We ran DFT-PBEsol on Mn5Rh (Amm2) and found that its DOS near E$_F$ (about ±0.2 eV) is 1.216 states/eV per atom.
When Co$_2$Ti (No. 12) is calculated with DFT-PBEsol, the bulk modulus B is 212 GPa.
When AgAu$_2$CsSe$_2$ (No. 12) (C2/m order with 33% unlike pairs) is calculated with SevenNet-l3i5 (machine-learned potential), the V/N is 35.6 A^3/atom.
When S$_4$Sn$_3$Te$_4$V (No. 5) is calculated with DFT-PBEsol, the calculated energy gap is 0.00 eV.
When Cl$_8$KNaTl$_2$ (No. 82) (-3% uniaxial strain along [100]) is calculated with DFT-r2SCAN, the V/N is 28.4 A^3/atom.
When NbTiMoS6 (P3m1) is calculated with rVV10, the heat of formation is -1.13 eV atom⁻¹.
When Ir$_2$RhTe$_8$ (No. 2) is calculated with DFT-r2SCAN, the DOS near E$_F$ (about ±0.4 eV) is 0.319 states/eV per atom.
We ran DFT-PBEsol on Al$_3$BaCu$_6$Eu$_2$ (No. 12) and found that its DOS near E$_F$ (about ±0.4 eV) is 1.462 states/eV per atom, its near-E$_F$ spin polarization is 65.76 % and its maximum local spin moment is 6.753 μ_B.
When W3Pt (Pm-3n) is calculated with DFT-r2SCAN, the heat of formation is 0.04 eV atom⁻¹.
We ran r2SCAN+rVV10 on PdV$_5$ (No. 123) (+1.6% biaxial strain in the (001) plane) and found that its DOS near E$_F$ (about ±0.2 eV) is 1.043 states/eV per atom.
When GaPd$_6$Zr (No. 65) (Cmmm order) is calculated with PET-OMat-S (machine-learned potential), the polycrystalline shear modulus in the Voigt-Reuss-Hill approximation is 55.34 GPa, the Young's modulus E in the Hill approximation is 148.2 GPa, the maximum zone-centre vibrational frequency of the computational cell is 209.2 cm-1, the energy difference ΔE with respect to the P4/mmm ordered configuration is 34.67 meV atom⁻¹, the Poisson's ratio (Hill) is 0.339 and the isotropic aggregate V$_P$ is 4.644 km/s.
When CO2 (P42/mnm) (started as P42/mnm) is calculated with r2SCAN+rVV10, the mass density is 1.806 g cm⁻³, the nearest-neighbor distance averaged over all atoms is 1.161 Å, the lattice constant c is 4.604 Å and the minimum pair distance r$_{min}$ around C sites is 1.161 Å. As measured, CO2 (solid, Pa-3) has a density of 1.53 g/cm³ (solid).
We ran DFT-PBEsol on V$_5$Zr$_4$ (No. 139) (no spin) and found that its V/N is 16.9 A^3/atom.
We ran DFT-HSE06 on BiPd$_8$Sn$_2$ (No. 12) and found that its V/N is 16.9 A^3/atom.
We ran DFT-PBEsol on Al$_4$In$_2$P$_5$Sb (No. 156) (remark: doubtful: the gap is so narrow that the bands may be inverted) and found that its hole eff. mass (directional harmonic avg.) is 0.273 mₑ.
We ran AM05 on Cr$_2$Si$_2$Y (No. 139) and found that its V/N is 15.7 A^3/atom.
When ordered MnAl$_{0.5}$In$_{0.5}$ (No. 123) is calculated with DFT-r2SCAN, the net magnetic moment μ is 1.61 Bohr magnetons per atom.
We ran r2SCAN+D3(BJ) on NbS$_4$Se$_4$W$_3$ (No. 44) and found that its longest Nb bond length in the first coordination shell is 2.563 Å.
We ran DFT (LDA) on θ-manganese mononitride and found that its DOS near E$_F$ (about ±0.4 eV) is 0.543 states/eV per atom and its maximum local spin moment is 2.953 μ_B. Experimentally, MnN (θ, tetragonally distorted rocksalt, I4/mmm) has an ordered moment of 3.3 μB (for Mn, 298 K, neutron powder diffraction).
When Cs2N3Cl (P4/mbm) is calculated with DFT-PBEsol, the m$_e$* is 0.72 mₑ.
When CuMoRu (No. 107) is calculated with DFT-r2SCAN (remark: doubtful: the cell is unstable against strain in DFT), the elastic tensor component C$_{11}$ is 247.8 GPa, the elastic tensor component C$_{12}$ is 279.6 GPa, the elastic tensor component C$_{13}$ is 192.4 GPa, the elastic tensor component C$_{33}$ is 359.4 GPa and the elastic tensor component C$_{44}$ is 123.7 GPa.
When MoV2N (P4/nmm) is calculated with DFT-HSE06 (remark: doubtful), the elastic tensor component C$_{33}$ is 457.4 GPa.
When C$_2$Cr$_3$Mo$_2$ (No. 12) (-1.2% uniaxial strain along [100]) is calculated with DFT-r2SCAN, the ΔE vs. the undeformed cell is 1.614 meV atom⁻¹ and the σ (uniaxial, tension positive) is -3.762 GPa.
When BaHSe$_2$Y (No. 123) is calculated with PET-MAD-S 1.6+D3(BJ) (machine-learned potential), the V/N is 26.1 A^3/atom.